We ran hybrid DFT (HSE06) on Cd_Pd in InPd3 (space group Pm-3m, no. 221) (site fraction 1/24) and found that its density of states within about 0.4 eV of the Fermi level is 0.372 states/eV per atom.
We ran hybrid DFT (HSE06) on Ag3La4Pd (space group Pmm2, no. 25) and found that its density of states within about 0.4 eV of the Fermi level is 0.775 states/eV per atom.
We ran DFT (r2SCAN) on V_C^{0} in a sheet of tantalum carbosulfide (35-atom simulation cell) and found that its density of states within about 0.4 eV of the Fermi level is 0.313 states/eV per atom.
When TiTa5 (space group P21/m) is calculated with DFT (r2SCAN), the density of states within about 0.4 eV of the Fermi level is 1.365 states/eV per atom.
When S_Ta^{0} (site 1 of 2) in MoS8Ta2V (space group Pmm2, no. 25) (24-atom simulation cell) is calculated with r2SCAN+D3(BJ), the density of states within about 0.4 eV of the Fermi level is 0.298 states/eV per atom, the spin polarisation near the Fermi level is -16.60 %, the net spin moment of the cell is 4.284 μB and the largest spin moment on one atom is 1.302 μB.
When Al7CaCu2Y2 (space group C2/m, no. 12) is calculated with DFT (PBEsol), the density of states within about 0.4 eV of the Fermi level is 0.413 states/eV per atom.
When a neutral Cu vacancy (next to 5 Ag and 7 Cu) in Ag3Cu4 (space group P1) (35-atom cell) is calculated with WC, the density of states within about 0.4 eV of the Fermi level is 0.288 states/eV per atom.
We ran DFT (PBEsol) on Ir11PdTa4 (space group Amm2, no. 38) (closely spaced impurity pair) and found that its density of states within about 0.4 eV of the Fermi level is 0.403 states/eV per atom.